Calculated properties

a search for surface states (r²SCAN) predicts that ilmenite-type ZnSnO₃ [R3̄] (face: (1 1 0)) has a calculated portion of the bandgap spanned by surface states of 0.75 eV, a calculated energy by which filled surface states extend into the bandgap of 0.75 eV and a calculated extension of empty surface states into the gap from the conduction band edge of 0.00 eV.

a search for surface states (r²SCAN+rVV10) gives CdGaSbSe [R3m] (remark: may differ on a face or cut of like energy) a calculated portion of the bandgap spanned by surface states of 0.00 eV, a calculated energy by which filled surface states extend into the bandgap of 0.00 eV and a calculated extension of empty surface states into the gap from the conduction band edge of 0.00 eV.